zirconium disulfide (ZrS₂), S-site I (I_S) in a sheet, 1 in 24 by HSE06 -> calculated max. energy gap near EF 1.913 eV, calculated highest occupied to lowest unoccupied eigenvalue gap 0.000 eV
GaAlSb2 (C222), neutral Ga-on-Al antisite (site 1 of 2), 24-atom cell by PBEsol -> calculated max. energy gap near EF 0.392 eV, calculated highest occupied to lowest unoccupied eigenvalue gap 0.392 eV